According to r²SCAN+rVV10, a sheet of HgGaTeI in P3m1 (1 layer) (remark: doubtful) has an ionization energy of 5.72 eV.
At the PET-OMAD-S (machine-learned potential) level, a neutral vacant sulfur site (VS) in HgSSn in P1̄ (36-atom supercell, elemental reference states) shows an energy of formation of 1.62 eV.
At the DFT-r2SCAN level, a neutral native hafnium interstitial (Hfᵢ) in Cs₂HfLi₂Se₄ in C222 (36-atom supercell, elemental reference states) shows an energy of formation of 2.15 eV.
At the HSE03 level, the (101) face of GeHf₂ in I4/mcm (slab thickness = 10.2 Å) (remark: doubtful: it includes the strain energy of another functional's geometry) shows a surface energy per unit area of 2.14 J m⁻².
According to HISS, a neutral interstitial boron atom (Bᵢ) in Au₂CuTe₄ in C2/m (28-atom supercell) has a density of states within about 0.4 eV of the Fermi energy of 0.372 states/eV per atom.
At the HISS level, AgCuPt₆Zn in Fmm2 shows a mean atomic volume of 14.8 Å3/atom.
At the DFT-r2SCAN level, the (101̄0) face of C₃NbTi₂ in P3̄m1 (slab thickness = 5.3 Å) shows a surface energy per unit area of 3.80 J m⁻².
According to DFT-HSE06, the (100) face of AgF₅K in C2/m (slab thickness = 8.5 Å) has a work function Φ of 9.28 eV.
According to DFT-HSE06, a neutral vacant indium site (VIn) in In₂MnZr₆ in P6̄2m (27-atom supercell) has a density of states within about 0.4 eV of the Fermi energy of 0.895 states/eV per atom.
According to WC, TaCrMo4C4 in P2/m has a density of states within about 0.4 eV of the Fermi energy of 0.635 states/eV per atom, a spin polarisation of the electronic states near the Fermi level of 14.28 % and a largest local spin magnetic moment μ_spin of 1.450 Bohr magnetons.
At the PBE0-1/3 level, silver replacing zinc (AgZn) in monoclinic zinc molybdate (1 out of 4) shows a total spin magnetic moment of the cell of 1 Bohr magnetons and a largest local spin magnetic moment μ_spin of 0.593 Bohr magnetons.
At the DFT-PBEsol level, a neutral vacant zinc site (VZn) in SnTi₆Zn in Pm3̄ (32-atom supercell) shows a density of states within about 0.4 eV of the Fermi energy of 1.385 states/eV per atom.
At the DFT-r2SCAN level, a neutral vacant silicon site (Va_Si) (next to 4 Si, 2 Ta and 2 V) in Si₈Ta₂TiV in C2 (36-atom supercell) shows a density of states within about 0.4 eV of the Fermi energy of 0.381 states/eV per atom.
At the HISS level, CoNi₂Pt in I4̄m2 shows a net magnetic moment μ of 1.08 μB per atom.
According to DFT-HSE06, CdHg₄S₂Se₃ in I4̄m2 has a calculated energy gap of 0.25 eV.
According to CAM-B3LYP, a neutral vacant strontium site (VSr) in Dion–Jacobson phase CsNb₃O₁₀Sr₂ (32-atom supercell) (remark: doubtful: the k-mesh, or the interpolation on it, may be too coarse) has a calculated max. energy gap near EF of 1.934 eV, a total spin magnetic moment of the cell of 2 Bohr magnetons and a largest local spin magnetic moment μ_spin of 0.498 Bohr magnetons.
At the DFT-HSE06 level, Pb6STeSe4 in Cm shows a mean atomic volume of 29.7 Å3/atom.
According to DFT (LDA), gallium replacing boron (GaB) in AlBNP in Pmc2₁ (1 out of 8) (remark: doubtful: it includes the strain energy of another functional's geometry) has a substitution energy of 0.50 eV.
At the PET-OMat-S (machine-learned potential) level, PuAl4 in Imma (remark: not the ground state) shows a mean atomic volume of 18.7 Å3/atom.
At the vdW-DF2 level, a neutral interstitial boron atom (Bᵢ) in Ba₃InO₉Ti₂ in P3̄m1 (30-atom supercell, elemental reference states) (remark: doubtful: it includes the strain energy of another functional's geometry) shows an energy of formation of -1.47 eV.
According to DFT-r2SCAN, a neutral W-on-Al antisite (site 1 of 3) in WAl3 in Pmm2 (32-atom cell) has an average outward displacement of the defect's nearest neighbors of 0.003 Å and a largest displacement of a host atom of 0.035 Å.
According to DFT-HSE06, Ca₂Pd in P31m has a density of states within about 0.4 eV of the Fermi energy of 0.428 states/eV per atom.
According to DFT-HSE06, Mg substituting for Sc (site 2 of 2) in YSc2GaN4 in Pm (1 in 8) (remark: doubtful: the moment doesn't fit the electron count, so bands are partly filled on this k-mesh) has a calculated max. energy gap near EF of 2.266 eV, a calculated energy of the lowest unoccupied state relative to the highest occupied state of 0.000 eV, a total spin magnetic moment of the cell of 0.750 Bohr magnetons and a largest local spin magnetic moment μ_spin of 0.205 Bohr magnetons.
According to DFT-r2SCAN, a (010)-cut slab of Rh₃ScY₂ (film thickness ~14 Å, {110}-oriented with respect to the parent cubic axes) has a work function Φ of 3.45 eV.